Simulation summary

Compound, Symmetry, System, Functional, Remark, Result
BiO(NO3), Aem2, -, r2SCAN+rVV10, -, calculated E_gap 3.34 eV
Sr6Ti4IrNbV12O48, "P-1, #2", "gap: G0W0, wavelength: 589, thickness: 500", "r2SCAN with independent particles and G0W0's gap, at 589 nm", -, n at 589 nm (for ħω < direct Eg) 2.22; birefringence at 589 nm (if below the direct band gap) 0.111
V3Mn5Si16, C2/m, -, r²SCAN, the magnetic order is undecided, "maximum local magnetic moment 1.31 μB; magnetisation μ0M 0.08 T; magnitude of the spin polarisation P at the Fermi energy 78 %; lowest energy among non-FM spin configurations, referenced to FM 1 meV per magnetic atom"
CoNi2B, "Pnma, #62", (201) surface, r²SCAN, -, work function Φ 4.91 eV
MgP2O6, C2/c, -, r²SCAN, -, cell volume per atom 11.8 A^3/atom
Sr2XeF8, P4/mnc, -, r2SCAN+rVV10, -, formation energy from the elements -2.40 eV/atom
InAs3O9, R-3m, (10-11) surface, r2SCAN+rVV10, -, surface energy σ 1.03 J m⁻²
LiMg4AlV4O10, "P21/m, #11", -, r2SCAN+U, -, bulk modulus K 172 GPa
Sr8Hf3Ge5O24, I41/a, -, an optimally tuned hybrid (PBE-based), -, short-range HFX fraction αSR (tuned) 30.0 %; quadratic spread of the Wannier function used to tune the functional 1.10 Å²
MgHfPd2Cd, C2/m, -, r²SCAN, -, calculated E_gap 0.00 eV
Sr2Ga2O5, P21/c, -, r²SCAN, -, theoretical density 4.78 g/cm^3; ΔE vs. competing phases 83 meV/atom; cohesive energy per atom 5.12 eV/atom
CsNa2Ba2H5Cl2, I4/mmm, -, r²SCAN, -, elastic shear modulus 17 GPa; Young's modulus of elasticity 43 GPa